DFT results

formula, symmetry, case, functional, remark, result
zinc mercury sulfide (Zn5HgS6), No. 6, -, Stillinger-Weber (force field), -, Hill-averaged shear modulus GH 25.86 GPa; aggregate Young's modulus Y (VRH) 70.28 GPa; maximum phonon frequency at Γ (simulation cell) 466.3 1/cm; Hill-averaged Poisson ratio 0.359; polycrystalline longitudinal sound velocity 4.940 km/s; polycrystalline transverse sound velocity 2.317 km/s
Zn2SrBaO2S2, No. 38, -, HSE06@PBE, -, computed bandgap 3.56 eV
Zn2SSe, R3m, "(11-20) surface, 3.9 Å film", DFT (PBEsol), -, ionization energy 5.93 eV
BaSrNb2O6, P4/mmm, "neutral O vacancy (6-fold site), 30-atom cell, from the pure elements", DFT (r2SCAN), doubtful: it includes the strain energy of another functional's geometry, energy of formation 6.57 eV
Mg-Al-Sn compound Mg6AlSn, No. 187, "In_Mg center (site 2 of 2), 1-in-18 replacement", DFT (r2SCAN), -, density of states within about 0.4 eV of the Fermi energy 0.381 states/eV per atom
In3Ga2P3As2, R3m, -, DFT (r2SCAN), -, "computed direct gap Eg,dir 0.490 eV"
(100) CSi2 surface, No. 44, 4.8 Å thick, RPBE, -, computed bandgap 0.00 eV
Sc-Al-Ru compound Sc2AlRu3, No. 164, -, DFT (PBEsol), doubtful: it includes the strain energy of another functional's geometry, mixing enthalpy with respect to Pm-3m ScRu and Pm-3m AlRu 10.70 meV per atom
VWSe2Te2, No. 187, -, optB88-vdW, -, density of states within about 0.4 eV of the Fermi energy 0.316 states/eV per atom; spin polarization P close to the Fermi level -26.14 %; maximum site-projected spin moment 0.936 μB
Co2PAs, No. 31, -, DFT (PBEsol), without LO-TO splitting, highest optical phonon frequency at Γ 412 1/cm
Sn2GeS2Se4, -, two-dimensional (2D) nanosheet, hybrid DFT (HSE06), doubtful, ionization energy 6.26 eV
Hg2GeO4, No. 70, -, HSE06@PBE, -, "computed direct gap Eg,dir 2.073 eV"